Simulation summary

formula  system  functional  remark  non-dissociative adsorption energy (negative if bound) [eV]
clean TiN (100) facet  H2 adsorbed on a full inhibitor layer of CF3COOH (bound by CF3COOH → C2O2F3* + ½ H2; 5.6 per nm²), 1.78 nm² cell  RPBE//r2SCAN+rVV10  r2SCAN+rVV10 missed its lab check on layers' densities and losses  0.00
amorphous SiO2 with 4.1 OH per nm²  TiBr4 adsorbed on a full inhibitor layer of (dimethylamino)trimethylsilane (bound by SiMe3(NMe2) + H* → SiC3H9* + C2H7N; 2.8 per nm²), 1.45 nm² cell  optB88-vdW//r2SCAN+rVV10  not checked against measurements; one patch of a glass that a learned potential made; the slab has a lower form  -0.66
hydroxylated m-HfO2(-111) (2.3 terminal OH/nm², 2.3 bridging OH/nm²)  (cyclopentadienyl)tris(dimethylamido)hafnium adsorbed, 1.31 nm² cell  rev-vdW-DF2//r2SCAN+rVV10  not checked against measurements  -1.07
bare W(110)  MoCl5 adsorbed on a full inhibitor layer of imidazole (bound by imidazole → C3H3N2* + ½ H2; 6.1 per nm²), 1.48 nm² cell  optB88-vdW//r2SCAN+rVV10  not checked against measurements; the adsorbed precursor is ionized, so this holds only at about one per cell  -3.13
(2×2)-O/Ru(0001) with 1/4 ML of O at hcp sites  bis(ethylcyclopentadienyl)ruthenium adsorbed on a full inhibitor layer of butanethiol (bound by BuSH → C4H9S* + ½ H2; 5.7 per nm²), less one molecule per cell,, 1.76 nm² cell  rev-vdW-DF2//r2SCAN+rVV10  not checked against measurements; the reference layer relaxed to a lower form  -0.55